o-ZrO₂ (Pca2_1) anion-doped with S on 1.56% of the anion sublattice, Zr₃₂O₆₃S cell relaxed to zero stress, P reversal in 32 f.u., lowest-energy path obtained with no constraints imposed
functional: PBEsol
remark: not checked against measurements; its saddle is one of uniform reversal
switching barrier: 41.8 meV per formula unit